DFT results

| Crystal | Symmetry | Case | Functional | Remark | Result |
|---|---|---|---|---|---|
| ordered Mg0.5Hg0.5O | R-3m, rhombohedral | uniaxial ε_[0001] = +2.4%, ε_⊥ = 0 | r²SCAN | doubtful: two programs disagree under PBEsol | smallest first-neighbour distance of oxygen 2.021 Å |
| ordered Sn0.5Ge0.5S2 | I-4, tetragonal | (100) biaxial strain, ε = +3% | r²SCAN | - | V/N 27.6 Å^3/atom |
| Ba2SrWO6 | Fm-3m, cubic | cell parameters taken from Ba2CaWO6 | r²SCAN | - | calculated lowest direct bandgap 3.451 eV |
| Zr2Pt2GaSb | I-42d | - | PET-OMAD-S (machine-learned potential) | - | C44 72.85 GPa; ν (Hill average) 0.308; polycrystalline longitudinal sound velocity 4.666 km/s; transverse acoustic velocity v_T in polycrystalline form 2.460 km/s; Debye temperature from elastic wave velocities 300.2 K |
| CaTl2Br4 | C2/m, monoclinic | - | LDA | doubtful: it includes the strain energy of another functional's geometry | E_f -1.55 eV per atom |
| TiNbB4 | Pmmm, orthorhombic | SL with (m, n) = (1, 1) | r2SCAN+SOC | - | V/N 8.9 Å^3/atom |
| ordered Cs1.5Rb0.5CuP | Pm, monoclinic | (100) biaxial strain, ε = -2.4% | GGA-PBEsol | - | V/N 30.1 Å^3/atom |
| Ti4CuAl3 | P3m1, trigonal | - | HISS+SOC | - | calculated band gap 0.00 eV |
| Na3HF2 | Immm, orthorhombic | - | HSE | - | calculated lowest direct bandgap 6.897 eV |
| MgScPt | P2_1/m, monoclinic | - | r2SCAN+SOC | - | V/N 18.6 Å^3/atom |
| KAcTe2 | R-3m | - | r²SCAN | - | V/N 41.7 Å^3/atom |
| GeTe | R-3m | - | rVV10 | - | electronic density of states near the Fermi level (within about 0.4 eV) 0.113 states/eV per atom; energy relative to the R3m phase 29.39 meV/atom |
| HgN2 | C2/m, monoclinic | - | GGA-PBEsol | - | E_f 0.11 eV per atom |
| Cs2O8IBr | I-4m2 | +0.5% biaxial strain in the (001) plane | LDA | - | V/N 19.8 Å^3/atom |
| Ba2NiPdO6 | P3m1 | - | PBEsol+U | - | ⟨ε_∞⟩ 6.029; mean long-wavelength refractive index 2.455 |
| KTlTeSe4 | Cm, monoclinic | (001) biaxial strain, ε = +1.6% | r²SCAN | - | lowest optical phonon frequency at Γ (imaginary shown as negative) 29.63 1/cm |
| Ti6O | P-31m, trigonal | uniaxially strained by +2% along [11-20] | HISS | - | calculated band gap 0.00 eV |
| CoInSi | P2_1/m, monoclinic | - | PET-OMat-S (machine-learned potential) | - | V/N 15.8 Å^3/atom |
| Ga2Al2N3As | P3m1 | +1% biaxial strain in the (0001) plane | PET-MAD-S 1.6 (machine-learned potential) | - | total energy per atom referenced to zero strain 2.100 meV/atom; mean in-plane normal stress in the tension-positive convention 2.533 GPa |
| BaTiMnP2O | Pmmm, orthorhombic | cell parameters taken from BaTiMnAs2O | r²SCAN | without LO-TO splitting | highest phonon wavenumber at q = 0 (without LO–TO splitting) 456 1/cm |
| Ca4Pd | Pm-3m | - | SCAN+rVV10 | - | V/N 36.4 Å^3/atom |
| anti-K2NiF4-type Ca4Bi2O | - | - | PBEsol+D3(BJ) | - | calculated band gap 0.61 eV |
| Mn2CoSn | F-43m, cubic | uniaxially strained by -2.4% along [111] | HSE03 | - | V/N 15.1 Å^3/atom |
| MgGa2S2Te2 | C2, monoclinic | - | MACE-MPA-0 (machine-learned potential) | - | V/N 28.1 Å^3/atom |